Calculated properties

Within r²SCAN+rVV10, ZnIn2SeS3 [P1] is found to have a formation energy of -0.79 eV per atom. Interstitial O in Ti6CO2 [P-31m] was studied in r2SCAN, where its binding energy of one added O atom equals 5.41 eV, its volume that one added O atom takes up equals 1.9 Å³ and its change of the cell's net moment with one O atom added equals 0.00 μB. orthorhombic AlCoLu [Amm2, orthorhombic] was studied in r2SCAN, where its shear modulus equals 55 GPa and its Young's modulus equals 138 GPa. Within r2SCAN, interstitial Cl in HgCd5O6 [C2/m] (remark: with the framework broken) is found to have a binding energy of one added Cl atom of -2.89 eV. GdBiO3 [R-3] was studied in r2SCAN (remark: without LO-TO splitting), where its highest zone-center phonon frequency equals 567 cm⁻¹. monoclinic KGe2VO6 [C2/c, monoclinic] was studied in r²SCAN+U, where its formation energy equals -2.12 eV per atom. A (0 0 1) slab of monoclinic Zn2BO4H [P2_1, monoclinic] was studied in band alignment in G0W0 (on r²SCAN's bands) (remark: about 1.3 eV less on a face of like energy), where its ionisation energy by G0W0 equals 9.02 eV and its electron affinity by G0W0 equals 2.80 eV. Within r2SCAN, Sc6Cu2O [P21/c] is found to have a volume of 18.2 Å³ per atom.